compound; space group; system; functional; density of states within about 0.4 eV of the Fermi level [states/eV per atom]
Au12Ge; Im-3; copper replacing gold (CuAu), 1-in-24 replacement; HSE06 hybrid DFT; 0.300